According to DFT-PBE, hcp Ag (space group P63/mmc) (-0.75% biaxial strain in the (0001) plane) has a min. optical phonon freq. at Γ (imag. as negative) of 63.22 cm-1.
At the SevenNet-l3i5 (machine-learned potential) level, MnZnO2 (space group P3m1, No. 156) shows a min. optical phonon freq. at Γ (imag. as negative) of 78.43 cm-1.